Calculated properties

Compound & Space group & System & Functional & Result \\
\hline
Na6P4O10·4H2O & P-1 & - & r2SCAN meta-GGA & mass density 2.29 g/cc; decomposition energy (negative if stable) 72 meV atom⁻¹; cohesive energy (E_coh) 4.22 eV/atom \\
LiSr₄HgTlF & P4/nmm & NSP calculation & r2SCAN meta-GGA & mass density 5.01 g/cc; cohesive energy (E_coh) 2.59 eV/atom; density of states at the Fermi energy 0.65 per eV per atom \\
NaAgBi₂Te₄ & P2/m & - & r2SCAN+rVV10 & mass density 7.22 g/cc; decomposition energy (negative if stable) 21 meV atom⁻¹; cohesive energy (E_coh) 2.83 eV/atom \\
Na₂MgTe₂ & Ibam & - & r2SCAN+rVV10 & mass density 3.54 g/cc; decomposition energy (negative if stable) 15 meV atom⁻¹; cohesive energy (E_coh) 2.89 eV/atom \\